[r2SCAN] AgAsS₂ [C2/c]: ΔHf = -0.2 eV per atom
[r2SCAN] GaCuNiMn [F4̄3m]: ΔHf = -0.2 eV per atom
[r²SCAN+U] V₃FeZn₂O₈ [R3̄m]: ΔHf = -2.2 eV per atom
[r²SCAN+rVV10] La₃GeTe₂ [C2/c]: ΔHf = -1.6 eV per atom
[r2SCAN] PdAu6In2 [C2/m]: ΔHf = -0.2 eV per atom
[r2SCAN] Gd2Ir3Ge5 [Ibam]: ΔHf = -0.8 eV per atom
[r2SCAN] Fe₅Mo₂SiB₂ [P4/mbm]: ΔHf = -0.2 eV per atom
[r2SCAN] Zr4InGaC2 [P-6m2]: ΔHf = -0.8 eV per atom